[HISS] orthorhombic Hf2ZrCrN2 in Amm2: calculated band gap = 0.00 eV